NbMo (Pm-3m) (-3% [110] uniaxial strain) was studied in optB88-vdW, where its lowest optical-branch frequency at the BZ center (negative for an imaginary mode) equals 241.2 cm^-1.
Within MACE-MPA-0 (machine-learned potential), CaRuFeP2 (I-4m2) is found to have a lowest optical-branch frequency at the BZ center (negative for an imaginary mode) of 146.9 cm^-1.
Within DFT-PBEsol, LiGe2 (R-3m) is found to have a lowest optical-branch frequency at the BZ center (negative for an imaginary mode) of 171.2 cm^-1.
Sr2ZrPd3Sb4 (P-4m2) was studied in optPBE-vdW, where its lowest optical-branch frequency at the BZ center (negative for an imaginary mode) equals 23.63 cm^-1.
Within MEAM (force field), TiNi7 (P-6m2) is found to have a lowest optical-branch frequency at the BZ center (negative for an imaginary mode) of 138.0 cm^-1.
Within MACE-MPA-0 (machine-learned potential), IrNiGe2Si2 (R-3m) is found to have a lowest optical-branch frequency at the BZ center (negative for an imaginary mode) of 67.83 cm^-1.
Within PET-MAD-S 1.6 (machine-learned potential), Hg5S2Se2Te (C2/m) is found to have a lowest optical-branch frequency at the BZ center (negative for an imaginary mode) of -71.92 cm^-1.
Within PET-OMat-S (machine-learned potential), CaLa5S8 (I-4) is found to have a lowest optical-branch frequency at the BZ center (negative for an imaginary mode) of 67.56 cm^-1.
La3Rh4Si4 (Immm) was studied in PET-OMAD-S (machine-learned potential), where its lowest optical-branch frequency at the BZ center (negative for an imaginary mode) equals 41.43 cm^-1.
Within DFT-r2SCAN, Cu4Sn (R-3m) is found to have a lowest optical-branch frequency at the BZ center (negative for an imaginary mode) of 51.65 cm^-1.
Zr3GeAs (Cmcm) was studied in DFT-HSE06, where its lowest optical-branch frequency at the BZ center (negative for an imaginary mode) equals 81.18 cm^-1.
Within PET-OMat-S (machine-learned potential), La3Cu4Sn4 (I-43m) is found to have a lowest optical-branch frequency at the BZ center (negative for an imaginary mode) of 53.70 cm^-1.
RbNaAg2Se2 (C2/m) was studied in r2SCAN+D3(BJ)-ATM, where its lowest optical-branch frequency at the BZ center (negative for an imaginary mode) equals -33.18 cm^-1, its average electronic part of the relative permittivity equals 4.223 and its n∞ (orientational average) equals 2.055.
SrNiH6 (R-3m) was studied in MACE-MPA-0+D3(BJ) (machine-learned potential), where its lowest optical-branch frequency at the BZ center (negative for an imaginary mode) equals 95.93 cm^-1.
V2TeSe6 (P-31m) was studied in rev-vdW-DF2, where its lowest optical-branch frequency at the BZ center (negative for an imaginary mode) equals -119.3 cm^-1.
LaAuGa2Al4 (P4/mmm) was studied in DFT-r2SCAN, where its lowest optical-branch frequency at the BZ center (negative for an imaginary mode) equals 65.98 cm^-1.